DFT results

RbKAgP (P21/m), neutral P vacancy (V(P)), cell size N_atoms = 32; r²SCAN (remark: doubtful: the moment doesn't fit the electron count, so bands are partly filled on this k-mesh); computed largest eigenvalue gap in the neighborhood of the Fermi level: 1.028 eV; computed energy separation between the highest filled and lowest empty states: 0.000 eV
LiHg2AlSe4 (I-4), neutral Hg-on-Li antisite (Hg(Li)), cell size N_atoms = 40; HSE; computed largest eigenvalue gap in the neighborhood of the Fermi level: 1.589 eV; computed energy separation between the highest filled and lowest empty states: 0.000 eV
GaS2 (P-1), Si-on-Ga substitution (Si(Ga)), sublattice concentration 1/12; HSE06+D3(BJ); computed largest eigenvalue gap in the neighborhood of the Fermi level: 1.727 eV; computed energy separation between the highest filled and lowest empty states: 0.000 eV
K4CdCl6 (R-3c), neutral Li at an interstitial site (Li(i)), cell size N_atoms = 44; DD-RSH-CAM (remark: doubtful: the k-mesh, or the interpolation on it, may be too coarse); computed largest eigenvalue gap in the neighborhood of the Fermi level: 5.966 eV
BaCrSeO6 (C2), neutral Ne interstitial, 27-atom cell; HSE; computed largest eigenvalue gap in the neighborhood of the Fermi level: 2.588 eV; computed energy separation between the highest filled and lowest empty states: 2.588 eV; total spin moment per cell: 6 Bohr magnetons; maximum spin magnetic moment on a single atom: 2.028 Bohr magnetons
ordered Mg0.2Cd0.2Hg0.6S (R3m), Br-on-S substitution (Br(S)) (next to 1 Cd and 3 Hg), sublattice concentration 1/20; HSE (remark: doubtful: the k-mesh, or the interpolation on it, may be too coarse); computed largest eigenvalue gap in the neighborhood of the Fermi level: 0.894 eV
tetragonal perovskite PbTiO3; WC; computed largest eigenvalue gap in the neighborhood of the Fermi level: 1.806 eV; computed energy separation between the highest filled and lowest empty states: 1.806 eV
HfTiSnS6, neutral Ti-on-Hf antisite in a sheet, 36-atom cell; HSE; computed largest eigenvalue gap in the neighborhood of the Fermi level: 1.364 eV; computed energy separation between the highest filled and lowest empty states: 1.364 eV
Ga5AlP5As (P3m1), neutral As-on-Ga antisite (As(Ga)) (site 3 of 5), cell size N_atoms = 48; HSE; computed largest eigenvalue gap in the neighborhood of the Fermi level: 0.497 eV; computed energy separation between the highest filled and lowest empty states: 0.497 eV
CsZn4P3 (P4/mmm), K-on-Cs substitution (K(Cs)), sublattice concentration 1/4; LC-ωPBE; computed largest eigenvalue gap in the neighborhood of the Fermi level: 5.198 eV; computed energy separation between the highest filled and lowest empty states: 5.198 eV
MgIn2Se4 (I-42m), S substituting for Se, 3.12% S; DD-RSH-CAM (remark: doubtful: the k-mesh, or the interpolation on it, may be too coarse); computed largest eigenvalue gap in the neighborhood of the Fermi level: 2.456 eV; computed energy separation between the highest filled and lowest empty states: 2.456 eV
AgGaSe2O8 (C2/m); HSE; computed largest eigenvalue gap in the neighborhood of the Fermi level: 3.208 eV; computed energy separation between the highest filled and lowest empty states: 3.208 eV
tetragonal SrMoO4, Re-on-Sr substitution (Re(Sr)), sublattice concentration 1/4; DD-RSH-CAM (remark: doubtful); computed largest eigenvalue gap in the neighborhood of the Fermi level: 3.475 eV
Sn7Si5 (Pm), neutral Sn-on-Si antisite (Sn(Si)) (site 4 of 5), cell size N_atoms = 24; HSE; computed largest eigenvalue gap in the neighborhood of the Fermi level: 0.553 eV; computed energy separation between the highest filled and lowest empty states: 0.553 eV
GeFCl (P1), neutral native Ge interstitial (Ge(i)), cell size N_atoms = 36; HSE; computed largest eigenvalue gap in the neighborhood of the Fermi level: 2.322 eV; computed energy separation between the highest filled and lowest empty states: 2.322 eV
gamma-InSe (R3m), Au substituting for In (site 2 of 2), 12.5% Au; rVV10; computed largest eigenvalue gap in the neighborhood of the Fermi level: 0.220 eV; computed energy separation between the highest filled and lowest empty states: 0.000 eV; vs measured: undoped InSe (γ, R3m): band gap = 1.25 eV (single crystal, 298 K, PL peak energy, exfoliated multilayer flake about 20 nm thick, photoluminescence)